Calculated properties

Q: What does DD-RSH-CAM give for Nb on the Zr site (NbZr) in polar orthorhombic ZrO₂ (remark: less sure for a partly filled d or f shell; an unsure finite-size correction; the carriers may be the host's own; a charge may not be stable; this method missed its lab check)?
A: The (-5/-4) CTL above the VBM is 6.07 eV and the (-5/-4) CTL below the CBM is 0.41 eV.